When interstitial hydrogen in tetragonal AgHg2BSe4 (I-4) is calculated with r²SCAN, against HSE06's band edges, the formation energy of interstitial H⁺ at the valence-band top is 0.61 eV. When interstitial H in PdSiSe (Pca21) is calculated with r²SCAN+rVV10, against HSE06's band edges, the formation energy of interstitial H⁺ at the valence-band top is 0.85 eV. When interstitial H in β-SnSe (Cmcm) is calculated with r²SCAN+rVV10, against HSE06's band edges, the formation energy of interstitial H⁺ at the valence-band top is 1.42 eV. We ran r²SCAN, against HSE06's band edges on interstitial H in HgCd4S5 (R3m) and found that its formation energy of interstitial H⁺ at the valence-band top is -0.05 eV. When interstitial hydrogen in orthorhombic germanium(II) sulfide (Pnma) is calculated with r²SCAN+rVV10, against HSE06's band edges, the formation energy of interstitial H⁺ at the valence-band top is 0.57 eV. We ran r²SCAN+rVV10, against HSE06's band edges on interstitial hydrogen in cubic MgHg3S4 (P-43m) and found that its formation energy of interstitial H⁺ at the valence-band top is -0.05 eV. We ran the study of a defect (r²SCAN+rVV10, against HSE06's band edges) on interstitial hydrogen in monoclinic K3GeTe3 (C2/c) and found that its formation energy of interstitial H⁺ at the valence-band top is 0.61 eV and its defect's formation energy in mid-gap, under the growth that favours it is 1.59 eV. We ran r²SCAN+rVV10, against HSE06's band edges on interstitial hydrogen in monoclinic Ag2HgSnTe2S2 (C2) and found that its formation energy of interstitial H⁺ at the valence-band top is 0.57 eV.